## reaction Ir(cod)* → Ir* + cod* on Ir(111), cod: 1,5-cyclooctadiene
harmonic transition-state theory on r2SCAN+rVV10//rev-vdW-DF2 results
remark: the same calculation in rev-vdW-DF2 missed its lab check on barriers; only an estimate, as no saddle converged
log10 of the forward rate constant in s⁻¹ (200 °C): -15.1
log10 of the forward rate constant in s⁻¹ (300 °C): -10.0
log10 of the forward rate constant in s⁻¹ (400 °C): -6.4
log10 of the backward rate constant in s⁻¹ (300 °C, per site at unit coverages): 2.2

## chlorine at the coincidence interface joining Cu(111) to a graphene bilayer, one solute in every 0.66 nm², 12:13 surface cells coincident, 16.1° twist, graphene lattice strained by -1.5% and -1.5%
rev-vdW-DF2 results
remark: the same calculation in r2SCAN missed its lab check; an idealized interface, with no sites tried inside the graphene
Rice-Wang change in the work of separation per solute atom (negative if embrittling) (solute on the Cu fracture surface): -1.24 eV

## pair of neutral Br and Mo atoms in vacuum, lowest state identified, atoms colliding head-on, vs. initial relative kinetic energy
scalar-relativistic CCSD(T) results
remark: not checked against measurements
distance of closest approach (at 1000 eV): 0.633 Å
distance of closest approach (at 3000 eV): 0.4563 Å

## ferroelectric t-PbTiO3(001) (P4mm) between (001)-oriented platinum plates with no voltage across them, 21 cation planes thick, ending in TiO2, fcc Pt strained to fit the film, abrupt single-domain model
PBEsol with a finer k-mesh on r2SCAN+rVV10 geometries results
remark: the same calculation in r2SCAN+rVV10 missed its lab check; a band edge may be pinned at the Fermi level; includes any change in the interface's bonding
change in the electron barrier on polarization switching (pointing away from the electrode minus toward it): 0.47 eV